DFT results

Calculations on neutral antisite Mg on the Zn sublattice in Mg4ZnO5 (R-3m) (40-atom simulation cell, with respect to the elemental phases) with PBE+D3(BJ) (remark: doubtful: it includes the strain energy of another functional's geometry) yield a formation enthalpy of -2.90 eV. With DFT-LDA, we obtain for neutral antisite Zr on the Ti sublattice (site 2 of 3) in ZrTi3Si4 (Pm) (32-atom simulation cell, with respect to the elemental phases) (remark: doubtful: it includes the strain energy of another functional's geometry) a formation enthalpy of -0.36 eV. Calculations on a neutral native Cl interstitial in CdCl2 (R-3m) (Cd-rich case, periodic cell with 48 atoms) with PBE+D3(BJ) yield a formation enthalpy of 3.32 eV. With DFT (PBEsol), we obtain for a neutral Si vacancy (next to 3 Nb, 5 Si and 2 W) in NbWSi4 (Cmmm) (36-atom simulation cell, with respect to the elemental phases) a formation enthalpy of 3.44 eV.